Simulation summary

Crystal & Symmetry & Case & Functional & Remark & Formation energy [eV] \\
\hline
Cd4SSe3 & Amm2 & neutral Se interstitial, 32-atom cell, from the pure elements & HSE06 hybrid DFT & doubtful: it includes the strain energy of another functional's geometry & 1.57 \\
RbLiSiF₆ & P312 & neutral F interstitial, 27-atom host supercell, chemical potentials taken from the elemental phases & SevenNet-l3i5 (machine-learned potential) & - & -0.16 \\
NbWMo₂Se₈ & Cm & neutral vacancy on the Se sublattice (site 2 of 8), 24-atom host supercell, chemical potentials taken from the elemental phases & HSE06 hybrid DFT & doubtful: it includes the strain energy of another functional's geometry & 3.30 \\
HfSnS₃Te & Cm & neutral vacancy on the Hf sublattice (4-fold site), 24-atom host supercell, chemical potentials taken from the elemental phases & vdW-DF-C09 & doubtful: it includes the strain energy of another functional's geometry & 5.49 \\
Ga5AlAs3Sb3 & Pm & neutral Ga vacancy (site 2 of 5), 24-atom cell, from the pure elements & MACE-MPA-0 (machine-learned potential) & - & 1.44 \\
Ca4Sn3GeN8 & R-3m & neutral Ca vacancy (site 1 of 2), 32-atom cell, from the pure elements & SevenNet-l3i5 (machine-learned potential) & - & 3.33 \\
ScZrCu₄Ga₂ & P6̄m2 & neutral vacancy on the Cu sublattice (next to 4 Cu, 3 Ga, 3 Sc and 1 Zr), 32-atom host supercell, chemical potentials taken from the elemental phases & DFT (PBEsol) & - & 1.02 \\
InAlP₂ & Pmm2 & neutral vacancy on the P sublattice (site 3 of 6), 24-atom host supercell, chemical potentials taken from the elemental phases & MACE-MPA-0 (machine-learned potential) & - & 2.69 \\
La₄BiAs₂Te & P2/m & neutral vacancy on the Bi sublattice, 32-atom host supercell, chemical potentials taken from the elemental phases & DFT (PBEsol) & - & 2.77 \\
YAuAgAl & F4̄3m & neutral Au-on-Al antisite defect, 32-atom host supercell, chemical potentials taken from the elemental phases & PET-OMAD-S (machine-learned potential) & - & 0.00 \\
Y₂Sn₃Sb & I4₁/amd & neutral Y-on-Sn antisite defect (12-fold site), 24-atom host supercell, chemical potentials taken from the elemental phases & r2SCAN meta-GGA & - & 1.06 \\
Al₆N₃P₂As & Pm & neutral vacancy on the Al sublattice (site 6 of 6), 24-atom host supercell, chemical potentials taken from the elemental phases & DFT (PBEsol) & - & 2.54 \\